Simulation summary

DFT (r2SCAN) predicts that CaNiSn2 (No. 11) has a bare conduction-electron plasma energy Ep of 4.66 eV, an unscreened plasma energy (minimum over polarisation directions) of 4.34 eV, a first (lowest) plasmon energy of 13.60 eV, a fraction of incident sunlight absorbed by an opaque specimen of 46 %, a visible light transmission (VLT) through a 10 nm film of 34 % and a spectral width of the hyperbolic regime of 0.00 eV.

r2SCAN+rVV10 shifted to the HSE06 gap predicts that C11H10Cl2N2 (No. 9) has a long-wavelength refractive index of 1.84, a high-frequency relative permittivity of 3.40, a real refractive index (589 nm) of 1.92, a Δn(λ → ∞) of 0.147, a 589 nm birefringence of 0.176 and a νd of 15.